Computed values

Calculations on a neutral Se vacancy (next to 1 Mn and 2 Sn) in a sheet of MnSnSe4 (36-atom cell) with PBEsol yield a height between the outermost atoms of 3.229 Å, a mean outward shift of the defect site's first shell of neighbours of 0.206 Å and a largest shift of a host atom of 0.293 Å.
Calculations on a neutral vacancy on the S sublattice (V_S) (site 2 of 3) in a sheet of ReS4Zr (supercell size: 36 atoms) with r2SCAN yield a height between the outermost atoms of 3.289 Å, a mean outward shift of the defect site's first shell of neighbours of -0.082 Å and a largest shift of a host atom of 0.424 Å.